{"formula": "Rb–Nb pair (neutral atoms, isolated)", "case": "lowest state found, referenced to the free atoms", "xc": "scalar-relativistic CCSD(T)", "remark": "not checked against measurements", "interaction energy (0.9 Å apart) [eV]": 308.4, "interaction energy (1 Å apart) [eV]": 202.3, "interaction energy (1.1 Å apart) [eV]": 134.3, "interaction energy (1.2 Å apart) [eV]": 89.77, "interaction energy (1.3 Å apart) [eV]": 60.45, "interaction energy (1.4 Å apart) [eV]": 40.73}
{"formula": "Ca–Rb pair (neutral atoms, isolated)", "case": "lowest state found, referenced to the free atoms", "xc": "scalar-relativistic PBE0", "remark": "not checked against measurements", "interaction energy (1.2 Å apart) [eV]": 69.77, "interaction energy (1.3 Å apart) [eV]": 49.55, "interaction energy (1.4 Å apart) [eV]": 35.73, "interaction energy (1.5 Å apart) [eV]": 25.94, "interaction energy (1.6 Å apart) [eV]": 18.98, "interaction energy (1.8 Å apart) [eV]": 10.49}